HSE06 predicts that C on an inner site of N in free-standing monolayer MoSi2N4 (remark: depends on the cell's size; not checked against measurements) has a formation energy when neutral (from graphite and N2 gas) of 3.15 eV.
RPBE//r²SCAN+rVV10 gives the reaction MoF6 → MoF5* + F* (dissociative adsorption) on bare α-Al2O3 surface with (0001) orientation (1.37 nm² supercell) (remark: r2SCAN+rVV10 missed its lab check on barriers; a barrierless path may exist; a lower path may exist; other bonds change too; the path was followed in a higher electronic state; the saddle covers only part of the step; the saddle may be that of another motion) a reverse activation energy, taken as the largest rise from a minimum to a saddle point of 3.45 eV.
r²SCAN+rVV10 predicts that the removal of one surface atom as H2O(g) on initially bare m-WO3(001) after adsorption of 3.7 HBr/nm² (1.08 nm² supercell) (remark: not checked against measurements; an upper bound) has a lowest-energy removal cost among the sites examined, any ligands taken off the surface of 2.33 eV.
r²SCAN ΔSCF on r²SCAN+rVV10 geometries predicts that a C atom (in C2H6Ga; bonded to 3 H and Ga; C-Ga 1.94 Å) of reacted GaMe3 (split into C2H6Ga (on O) and CH3 (on Ga)) on bare β-Ga2O3(010) (coverage 0.73 per nm²) (remark: its lab check passed, but had no case like this; the surface is metastable, as it has a lower form; other products may be lower) has a C 1s binding energy (referenced to the vacuum level of the adsorbate-free surface, calibrated to one measured line) of 289.32 eV.
HISS gives interstitial H near the interface of Al2SiO5 on GaN(0001) (1.8 Å into the amorphous Al2SiO5 from interface 1, the Ga face, (0001), of GaN against Al2SiO5, bonded to 1 O at charge +1, bonded to 1 Si at charge -1) (remark: one site in one model; shallow levels aren't counted; includes a wider rearrangement of the stack; its depth differs with its charge) a stable charge state at the VBM of GaN of 1 e and a stable charge state for the Fermi level at the GaN conduction band minimum of -1 e.
r²SCAN predicts that Ba on Hf's site in HfO2 in P42/nmc (remark: this charge state isn't settled; may be far off, from a poor partition) has a Q_Bader(Ba), q = 0 of 1.55 e, a Q_Bader(Ba), q = -2 of 1.50 e and a Q_Bader(Ba), q = -4 of 1.40 e.
HSE06 on r²SCAN geometries gives an O atom (bonded to 4 Zn; 2.94 Å from the defect) at an O vacancy holding one H (charge +1; as H on metal; the missing O was bonded to 5 Zn; nearest metals Zn at 1.9 Å, Zn at 2.3 Å, Zn at 2.3 Å, Zn at 2.4 Å and Zn at 2.7 Å) in gallium zinc oxide (amorphous, 1 Ga per 5 Zn) (remark: such values missed their lab check; a learned potential made the glass) a ¹⁷O quadrupole coupling constant (C_Q) of -0.59 MHz.
r²SCAN predicts that an O atom (bonded to 2 Ga; 3.99 Å from the defect) at an O vacancy holding one H (charge -1; as H on metal; the missing O was bonded to 2 Ga and 1 Zn; nearest metals Zn at 1.7 Å, Ga at 1.7 Å, Ga at 2.1 Å, Zn at 3.4 Å and Ga at 3.5 Å) in amorphous Ga-Zn oxide (Ga:Zn = 1:1) (remark: such values missed their lab check; a learned potential made the glass; metals trap two of the electrons) has a ¹⁷O quadrupole coupling constant (C_Q) of -6.03 MHz and a quadrupolar asymmetry of 0.38.
DD-r²SCAN gives Fe on Ga's site next to a vacancy of N in wurtzite GaN in P63mc (net spin 5 μB at charge +3 and 4 μB at charge +2, in a metastable form at charge +3) a mass-weighted lattice relaxation ΔQ between the +3 and +2 charge states of 2.04 amu^½ Å and a maximum displacement of any atom between the q = +3 and q = +2 geometries of 0.12 angstrom.
r²SCAN gives S-doped BAs (F-43m, 5.7×10²⁰ cm⁻³, 1.56% of As sites substituted) (non-SOC calculation, ordered array of neutral impurities, host at its undoped r2SCAN lattice constants) (remark: not checked against measurements) a theoretical E_C − E_V of the undoped host of 1.364 eV.
DD-RSH-CAM gives a Pd_Zr center in zircon (ZrSiO4) a FWHM at 300 K of the luminescence from electron capture by a centre of charge -1 of 0.86 eV.
G0W0@ωB97X-D3(BJ)//ωB97X-D3(BJ) predicts that gaseous VCl3(NHtBu) (name: (tert-butylamido)trichlorovanadium) (remark: not checked against measurements) has a binding energy of occupied level 7 counted down from the HOMO, degenerate levels counted once of 12.3 eV, a binding energy of occupied level 8 counted down from the HOMO, degenerate levels counted once of 12.4 eV, a binding energy of occupied level 9 counted down from the HOMO, degenerate levels counted once of 12.5 eV, a binding energy of occupied level 10 counted down from the HOMO, degenerate levels counted once of 12.5 eV, a binding energy of occupied level 11 counted down from the HOMO, degenerate levels counted once of 12.8 eV and a binding energy of occupied level 12 counted down from the HOMO, degenerate levels counted once of 12.9 eV.
rev-vdW-DF2 gives an ordered monolayer of the carboxylic acid C13H23F3O2 (R-COOH → RCOO* + ½ H2, R = 12,12,12-trifluorododecyl) on bare W(110) (3.54 molecules per nm², 1 per cell) (remark: not checked against measurements) a bare-substrate work function of 5.07 eV.
ωB97X-D3(BJ) predicts that the gas-phase ligand exchange TaH3Cp2 + SiH2Cl2 → TaH2Cp2Cl + SiH3Cl has a reacting Ta-H bond length in reactant 1 of 1.77 angstrom, a MBO(Ta–H) for the reacting bond in the first reactant of 0.92, a Hirshfeld atomic charge on tantalum in reactant 1 of 0.25 e, a second reactant's reacting Si–Cl bond length of 2.04 angstrom, a Mayer bond order of the second reactant's reacting silicon–chlorine bond of 1.18 and a net atomic charge of Si in the second reactant from Hirshfeld analysis of 0.35 e.
HSE06 ΔSCF on r²SCAN geometries predicts that a Ga atom (neighbours O at 1.80, 1.80 and 1.80 Å; H at 1.68 Å; nearest metal Ga at 3.03 Å; 1.68 Å from the defect) at an O vacancy holding one H (charge +1; as H on metal; the missing O was bonded to 2 Ga and 1 Zn; nearest metals Ga at 1.8 Å, Ga at 1.8 Å, Zn at 2.6 Å, Zn at 3.2 Å and Ga at 3.4 Å) in amorphous multicomponent oxide with In, Ga and Zn cations in a mole ratio of 1:3:6 (remark: not checked against measurements; a learned potential made the glass; without the cell's charged background, about 0.2 eV higher per unit of positive charge) has a ΔBE(Ga 2p) relative to the Ga mean in the defect-free film of 0.16 eV.
rev-vdW-DF2//r²SCAN+rVV10 gives the reaction N-SiH(NMe2)2* + NH3 + NH3 → N-SiH(NH2)(NMe2)* + HNMe2 + NH3 (co-reactant's ligand exchange; following N-H* + SiH(NMe2)3 → N-SiH(NMe2)2* + HNMe2; the grafted Si is bonded to one NH of the surface) on β-Si3N4(0001) with 6.0 NH2 and 6.0 NH per nm² (1.50 nm² cell) (remark: r2SCAN+rVV10 missed its lab check on barriers) an activation energy from the adsorbed state of 1.48 eV, a transition-state energy relative to the separated reactants of 0.83 eV and an E(TS) − E(adsorbed products) of 1.23 eV.
r²SCAN+rVV10 gives the etch reaction BaF2(s) + CH3OH(g) → BaF(OCH3)(g) + HF(g) of crystalline BaF2 in Fm-3m a net reaction energy per atom removed of 4.80 eV.
HSE06 ΔSCF gives an O atom (bonded to 1 Al at 1.77 Å and 2 Zn at 1.88 to 2.02 Å; 2.8 Å from the defect's centre; 0.4 Å into the amorphous Al2O3 from the interface) at an O vacancy (charge 0; 0.1 Å into the amorphous Al2O3 from the interface) in a stack of amorphous Al2O3 on amorphous InGaZn4O7 (remark: atoms' shifts narrowly missed their lab check; one small model of the interface; includes a wider rearrangement of the stack) an O 1s core-level shift with respect to the mean binding energy in the interior of a-Al2O3 without the defect of -1.12 eV.
r²SCAN on HSE06 geometries gives a Re_Ti center in rutile (titania) (charge 0, spin 3/2, about D2h symmetry, nucleus: O with 2 Ti at 1.95 Å and 1 Re at 2.00 Å, 2.0 Å from the atom with the most spin, mean of 2 alike) a C_Q(¹⁷O) of -2.65 MHz and a N↑ − N↓ in the atom's Voronoi cell of 0.072 electrons.
RPBE gives diffusion of the interstitial O along the coincidence interface of Al-terminated θ-CuAl2(001) with O-terminated α-quartz SiO2(0001) (matched at 3:5 surface cells, rotated by 15°, SiO2 strained by 3.5% and -0.4%) (remark: the same calculation in r2SCAN missed its lab check; an idealized interface) an activation energy for migration along [010] of 1.84 eV, an activation energy for migration along [-100] of 1.84 eV, a lowest activation energy for migration along the boundary minus that in the bulk of 0.76 eV and a migration barrier in the easiest direction minus the bulk's, plus the segregation energy of -0.32 eV.
r²SCAN predicts that substitutional Cd on the Ga site at the Sb-core 30° Shockley partial in cubic gallium(III) antimonide in F-43m (Burgers vector 1/6⟨112⟩, line along ⟨110⟩, glide plane (111), core structure: glide set, with its core atoms paired along the line, one defect per 17.3 Å of line) (remark: this method missed its lab check in Si; includes the potential of a charged line, which depends on the cell) has a segregation energy to the dislocation for charge state -1, sign chosen so that positive means attraction of 0.42 eV.
LAK on r²SCAN geometries predicts that an In atom (bonded to 5 O at 2.10 to 2.18 Å) in indium zinc oxide (amorphous, 1 In per 2 Zn) (defect-free, melt-quenched sample 4) (remark: such values missed their lab check, which had only other elements; a learned potential made the glass) has a QCC C_Q for In-115 of 229 MHz.
ωB97M-V/SMD//B3LYP-D4 predicts that the aqueous oxidation of the Si-As bond of SiF3-AsH2 (a cluster model of arsenic-doped silicon) by HO2⁻ (multistep oxidation in 1 M etchant with 3 extra explicit solvent waters) (remark: this method missed its lab check) has a Gibbs energy change ΔG for forming the prereaction complex from the separated reactants at 25 °C of 23.5 kJ/mol, a Gibbs energy of the addition intermediate at 25 °C measured from the isolated reactants of -50.1 kJ/mol, a G(TS2) − G(separated reactants) at 25 °C (TS2: As–O formation, Si–As and O–O cleavage, H transfer) of -2.6 kJ/mol and a Gibbs energy ΔG of the post-reactive complex relative to the reactants at infinite separation (25 °C) of -452.1 kJ/mol.
r²SCAN predicts that the V_C–H_i complex in 4H-carborundum (C_h site, net magnetic moment 1 μB at q = +2 and 0 μB at q = +1, not the lowest-energy form but a metastable one at q = +1) (remark: one charge is never the lowest (negative U); such values missed their lab check) has a FWHM at 0 K of the luminescence from electron capture by a centre of charge +2 of 0.37 eV.
r²SCAN with a full core hole predicts that an O atom (neighbours In at 2.16 Å (which has 6 O), In at 2.16 Å (6 O), In at 2.18 Å (6 O), In at 2.19 Å (5 O); 3.65 Å from the defect) at an O vacancy (charge +2; the missing O was bonded to 2 In and 1 Ga; nearest metals Ga at 2.1 Å, In at 2.4 Å, In at 2.4 Å, Zn at 2.9 Å and In at 3.5 Å) in amorphous multicomponent oxide with In, Ga and Zn cations in a mole ratio of 10:1:1 (1 eV smearing, energy calibration from the experimental ZnO peak position) (remark: not checked against measurements; a learned potential made the glass) has a maximum cross-section σ_max of the 1st of 2 O K-edge absorption peaks of 1.07 Mb and an O K-edge XAS intensity at the top of peak 2 of 2 (as a cross section) of 0.94 Mb.
r²SCAN+rVV10 gives an isolated slab with 6 metal-atom layers built from bulk ferroelectric Pca21 Hf0.5Zr0.5O2 in the (001) orientation (polar c axis, alternating Hf and Zr planes, 1 HF adsorbed on each surface per 26 Å² cell, surfaces labeled by the as-cut polarization) (remark: not checked against measurements; the film left that phase as it relaxed, and what it became depends on the search) a cation interlayer distance d_1,2, counted from the positive polar face of 2.632 angstrom, a cation interlayer distance d_3,4, counted from the positive polar face of 2.636 angstrom and a cation interlayer distance d_5,6, counted from the positive polar face of 2.639 angstrom.
RPBE//r²SCAN+rVV10 predicts that the reaction Br* + H* → HBr(g) (recombinative desorption) at facing atoms of two dimer rows (Ge-Br and Sn-H) on otherwise H-covered Ge(001)-2×1 (2.56 nm² cell) (remark: not checked against measurements; a state with two lone dangling bonds may have a lower, spin-polarized form) has an energy of reaction to the separated products of 1.73 eV.
binary-encounter-Bethe (BEB) theory on G0W0 levels//ωB97X-D3(BJ) predicts that gaseous GeFI2 (name: fluorodiiodogermyl radical) (remark: not checked against measurements) has a peak position of the electron-impact ionization cross section of 60 eV.
HSE06 on r²SCAN geometries gives a Ga atom (bonded to 4 O; 2.70 Å from the defect) at interstitial H (charge -1; as H on metal; nearest metals In at 1.8 Å, In at 2.2 Å, Ga at 2.7 Å, Zn at 2.8 Å and Ga at 2.9 Å) in amorphous multicomponent oxide with In, Ga and Zn cations in a mole ratio of 2:1:2 (remark: such values missed their lab check; a learned potential made the glass; usually not the lowest form at this charge) a C_Q (e²qQ/h) of ⁷¹Ga of 22.0 MHz.
PBEsol ΔSCF on r²SCAN+rVV10 geometries predicts that a surface O atom (bonded to 2 H and 2 La; donating 2 H bonds to O; 0.2 Å above the adsorbate-free surface's top heavy atom) beside reacted SiH2I2 (split into H2ISi (on O) and I (on La)) on hydroxylated hexagonal La2O3(0001), with 10.0 OH per nm² (coverage 0.83 per nm²) (remark: its lab check passed, but had no case like this; one of several forms of this termination; the surface is metastable, as it has a lower form; the substrate's O line converged slowly; other products may be lower; a little less sure, as it converged slowly) has an O 1s chemical shift referenced to the substrate's own O 1s line of 3.70 eV.
rev-vdW-DF2 predicts that the reaction H2* → 2 H* on Al/Rh-terminated RhAl(110) precovered with 6.9 Cl per nm² (supercell area of 1.01 nm²) (remark: not checked against measurements) has a ΔE of reaction with adsorbates at infinite separation of -0.29 eV.
rev-vdW-DF2 gives SiCl3I(ads) on Ti5Si3(0001) with Si/Ti termination (remark: the program warned about an electronic state) an adsorption zero-point energy difference, adsorbed minus free state of -0.01 eV, a Bader charge on the adsorbate (net) of -1.21 e, a work function change upon adsorption at one adsorbate per 1.44 nm² of 0.38 eV and a wavenumber of the stiffest harmonic adsorbate mode of 481 1/cm.